DFT results

[PBEsol] rhombohedral molybdenum indium sulfide Mo6InS8 (R-3), biaxial ε∥ = -1.5%, (0001) plane (remark: doubtful): N(E) within ~0.4 eV of EF = 0.532 states/eV per atom
[PBE] WMo3N4 (P3m1), P3m1 order with 6% unlike pairs: N(E) within ~0.4 eV of EF = 0.381 states/eV per atom
[PBE] cubic Pd3Al7 intermetallic (Im-3m) (remark: doubtful): N(E) within ~0.4 eV of EF = 0.247 states/eV per atom
[PBEsol] trigonal ordered Ta0.375Nb0.625C (P3m1), at the lattice parameters of Ta3Nb5N8: N(E) within ~0.4 eV of EF = 0.687 states/eV per atom